Crystal; Case; Functional; Distance from the Mn atom to its nearest neighbour, B (charge +2) [Å]; Distance from the Mn atom to its nearest neighbour, B (charge +1) [Å]; Distance from the Mn atom to its nearest neighbour, B (charge 0) [Å]
c-boron phosphide; point defect Mn_i; DD-RSH-CAM; 2.07; 2.00; 2.02